Computed values

[ωB97M-V//PBE0-D3(BJ)] the gas-phase reaction Zn(NEtMe)2 → Zn(NEtMe) + NEtMe (remark: not checked against measurements): bond dissociation enthalpy at 298 K = 296.9 kJ/mol, Gibbs energy of reaction at 298 K and 1 bar = 238 kJ/mol, Gibbs energy of reaction at 500 K and 1 bar = 196 kJ/mol, Gibbs energy of reaction at 700 K and 1 bar = 154 kJ/mol